Calculated properties

formula & system & theory & result \\
\hline
gaseous Ir(NO) & name: nitrosyliridium & ωB97X-D3(BJ) & Ir-N distance 1.656 Å \\
gaseous Ir(Me-amd)(CO)2 & name: dicarbonyl(N,N'-dimethylacetamidinato)iridium & ωB97X-D3(BJ) & Ir-N distance (center to ligand) 2.086 Å; Ir-C distance (center to ligand) 1.855 Å; C-Ir-C angle 91 degrees; smallest C-Ir-N angle 103 degrees; largest C-Ir-N angle 166 degrees; N-Ir-N angle 63 degrees \\
gaseous Ir(iPr-amd) & name: (N,N'-diisopropylacetamidinato)iridium & ωB97X-D3(BJ) & Ir-N distance (center to ligand) 1.985 Å; N-Ir-N angle 65 degrees \\
gaseous Ir(NH2) & name: amidoiridium & ωB97X-D3(BJ) & Ir-N distance 1.852 Å \\
gaseous Ir(Me-amd)(C2H4)⁻ & doublet, anion of: (N,N'-dimethylacetamidinato)(ethylene)iridium & ωB97X-D3(BJ) & Ir-N distance (center to ligand) 2.200 Å; Ir-C distance (center to ligand) 2.049 Å; C2H4-Ir-N angle 150 degrees; N-Ir-N angle 60 degrees \\
gas-phase protolysis Ir(Me-amd)(CO)2 + N2H4 → Ir(NH2NH)(CO)2 + HMe-amd & HMe-amd: N,N'-dimethylacetamidine, Me-amd: N,N'-dimethylacetamidinate & ωB97X-D3(BJ) & Ir-N distance (new bond in the first product) 2.03 Å; Ir-N Mayer bond order (new bond in the first product) 1.27; Hirshfeld charge on the Ir in the first product 0.01 e; H-N distance (new bond in the second product) 1.00 Å; H-N Mayer bond order (new bond in the second product) 0.97 \\